non-crystalline In-Zn oxide of metal composition In:Zn = 1:1, O atom (bonded to 2 In and 2 Zn at 1.87 to 2.40 Å), defect-free, melt-quenched sample 1; r²SCAN with semicore states (remark: such values missed their lab check; a learned potential made the glass); C_Q (e²qQ/h) of ¹⁷O -1.88 MHz